First-principles data

When Mn on Ga's site next to a vacancy of N in wurtzite GaN (P63mc) (charge 0, spin 5/2, about Cs symmetry, nucleus: Ga with 4 N at 1.91 to 1.95 Å, 3.16 Å from the atom with the most spin) is calculated with DD-PBE0 on HSE06 geometries, the quadrupole coupling eQVzz/h of ⁶⁹Ga is -9.07 MHz and the net spin on the atom (in its Voronoi cell) is 0.010 electrons.